crystal & space group & method & remark & result \\
\hline
TiSiO4 & I41md & MACE-MPA-0 (machine-learned potential) & - & shear modulus (Hill average) 140.8 GPa; Young's modulus (Hill average) 354.3 GPa; elastic constant C11 465.9 GPa; elastic constant C12 33.36 GPa; elastic constant C13 173.9 GPa; elastic constant C33 565.5 GPa \\
Ir5Mo & No. 65 & PET-OMat-S (machine-learned potential) & - & shear modulus (Hill average) 197.3 GPa; Young's modulus (Hill average) 492.7 GPa; Poisson's ratio (Hill average) 0.248; longitudinal speed of sound in a polycrystal 5.432 km/s; transverse speed of sound in a polycrystal 3.142 km/s; elastic Debye temperature 424.5 K \\
NaCl-type SrS & - & DFT (PBEsol) & - & shear modulus (Hill average) 34.63 GPa; Young's modulus (Hill average) 85.39 GPa; elastic constant C11 123.1 GPa; elastic constant C12 18.38 GPa; elastic constant C44 26.11 GPa; highest zone-centre vibration of the computed cell 217.7 cm⁻¹ \\
SnCuScS3 & No. 36 & SevenNet-0+D3(BJ) (machine-learned potential) & - & shear modulus (Hill average) 28.12 GPa; Young's modulus (Hill average) 71.83 GPa; Poisson's ratio (Hill average) 0.277; longitudinal speed of sound in a polycrystal 4.410 km/s; transverse speed of sound in a polycrystal 2.449 km/s; elastic Debye temperature 303.9 K \\
BiIn2P & No. 115 & PET-OMAD-S (machine-learned potential) & - & shear modulus (Hill average) 16.70 GPa; Young's modulus (Hill average) 44.72 GPa; highest zone-centre vibration of the computed cell 276.4 cm⁻¹; energy of mixing from InP and InBi in the F-43m structure 67.71 meV/atom; Poisson's ratio (Hill average) 0.339; longitudinal speed of sound in a polycrystal 3.305 km/s \\
Mg4SbPN6 & No. 8 & PET-OMAD-S (machine-learned potential) & - & shear modulus (Hill average) 69.49 GPa; Young's modulus (Hill average) 177.7 GPa; Poisson's ratio (Hill average) 0.278; longitudinal speed of sound in a polycrystal 7.737 km/s; transverse speed of sound in a polycrystal 4.287 km/s; elastic Debye temperature 617.2 K \\
AlIrRuHf & No. 216 & MACE-MPA-0 (machine-learned potential) & - & shear modulus (Hill average) 99.48 GPa; Young's modulus (Hill average) 261.1 GPa; elastic constant C11 334.2 GPa; elastic constant C12 180.4 GPa; elastic constant C44 118.2 GPa; Poisson's ratio (Hill average) 0.312 \\
Sc2GaAl2N5 & R3m & PET-OMAD-S (machine-learned potential) & - & shear modulus (Hill average) 148.0 GPa; Young's modulus (Hill average) 363.4 GPa; elastic constant C11 452.9 GPa; elastic constant C12 121.0 GPa; elastic constant C13 88.12 GPa; elastic constant C33 502.0 GPa \\
HgZn4SeTe4 & Cm & PET-OMAD-S (machine-learned potential) & - & shear modulus (Hill average) 20.10 GPa; Young's modulus (Hill average) 52.95 GPa; Poisson's ratio (Hill average) 0.317; longitudinal speed of sound in a polycrystal 3.465 km/s; transverse speed of sound in a polycrystal 1.794 km/s; elastic Debye temperature 197.0 K \\
CdIn2PbO6 & R3 & DFT (PBEsol) & - & shear modulus (Hill average) 50.99 GPa; Young's modulus (Hill average) 137.0 GPa; elastic constant C11 247.0 GPa; elastic constant C12 139.0 GPa; elastic constant C13 99.56 GPa \\
AlZnAgSc & No. 216 & PET-OMAD-S (machine-learned potential) & - & shear modulus (Hill average) 30.92 GPa; Young's modulus (Hill average) 83.57 GPa; elastic constant C11 111.5 GPa; elastic constant C12 84.83 GPa; elastic constant C44 53.75 GPa; Poisson's ratio (Hill average) 0.351 \\
InPt2Y2 & No. 71 & PET-OMat-S (machine-learned potential) & - & shear modulus (Hill average) 32.60 GPa; Young's modulus (Hill average) 88.42 GPa; Poisson's ratio (Hill average) 0.356; longitudinal speed of sound in a polycrystal 3.791 km/s; transverse speed of sound in a polycrystal 1.792 km/s; elastic Debye temperature 213.2 K \\
ScGd3S & No. 221 & MACE-MPA-0 (machine-learned potential) & - & shear modulus (Hill average) 24.53 GPa; Young's modulus (Hill average) 62.14 GPa; elastic constant C11 90.79 GPa; elastic constant C12 21.16 GPa; elastic constant C44 19.34 GPa; Poisson's ratio (Hill average) 0.267 \\
MgCaSrSe3 & No. 15 & PET-OMat-S (machine-learned potential) & - & shear modulus (Hill average) 29.01 GPa; Young's modulus (Hill average) 72.14 GPa; highest zone-centre vibration of the computed cell 238.9 cm⁻¹; Poisson's ratio (Hill average) 0.243; longitudinal speed of sound in a polycrystal 4.572 km/s; transverse speed of sound in a polycrystal 2.662 km/s \\
In2ZnSe4 & No. 160 & SevenNet-l3i5+D3(BJ) (machine-learned potential) & - & shear modulus (Hill average) 11.62 GPa; Young's modulus (Hill average) 31.89 GPa; elastic constant C11 71.77 GPa; elastic constant C12 37.11 GPa; elastic constant C13 23.75 GPa; elastic constant C33 63.60 GPa \\
Sn2V6O & No. 225 & PET-OMat-S (machine-learned potential) & doubtful: the cell is unstable against strain in DFT & shear modulus (Hill average) 49.05 GPa; Young's modulus (Hill average) 126.6 GPa; elastic constant C11 138.5 GPa; elastic constant C12 82.18 GPa; elastic constant C44 71.15 GPa; Poisson's ratio (Hill average) 0.291 \\